First-principles data

## zinc-blende gallium phosphide, copper substitutional on gallium, charge -2, atom: P with 1 Cu at 2.27 Å and 3 Ga at 2.32 Å, 2.3 Å from the defect
HSE06 ΔSCF on r²SCAN geometries results
remark: such values missed their lab check, which had only other elements; one k-point can split like atoms by about 0.3 eV
P 2p core-level shift relative to the perfect crystal: -1.08 eV

## zinc-blende InP (space group F-43m), Be on In's site next to interstitial H, charge 0, atom: P with 1 H at 1.42 Å and 3 In at 2.57 Å, 1.4 Å from the defect
PBEsol ΔSCF on r²SCAN geometries results
remark: such values missed their lab check, which had only other elements; one k-point can split like atoms by about 0.3 eV
P 2p core-level shift relative to the perfect crystal: 0.50 eV